DFT results

Al5 N3 O3 in Pmm2; SevenNet-l3i5 (machine-learned potential) (remark: without LO-TO splitting); highest Γ-point phonon frequency: 980 cm⁻¹
hexagonal lanthanum oxysulfide in P-3m1, +1.5% (0001) biaxial strain; MACE-MPA-0 (machine-learned potential) (remark: without LO-TO splitting); highest Γ-point phonon frequency: 383 cm⁻¹
C4H12Cl2CoN20 in P4nc, under 8 GPa; PBEsol (remark: without LO-TO splitting); highest Γ-point phonon frequency: 3437 cm⁻¹
Cu1 N2 Ti1 in Pnma; PET-OMat-S (machine-learned potential) (remark: without LO-TO splitting); highest Γ-point phonon frequency: 664 cm⁻¹
C3 Mo1 Si2 in Cmc2_1; PET-OMat-S (machine-learned potential) (remark: without LO-TO splitting); highest Γ-point phonon frequency: 825 cm⁻¹
Ca2 Sr1 Te3 in P-3m1; PBEsol (remark: without LO-TO splitting); highest Γ-point phonon frequency: 215 cm⁻¹
Ce1 Ni1 Pb1 in P6_3/mmc; PET-OMat-S (machine-learned potential) (remark: without LO-TO splitting); highest Γ-point phonon frequency: 176 cm⁻¹
C2 N4 Sn1 in Pn-3m; PBEsol (remark: without LO-TO splitting); highest Γ-point phonon frequency: 2389 cm⁻¹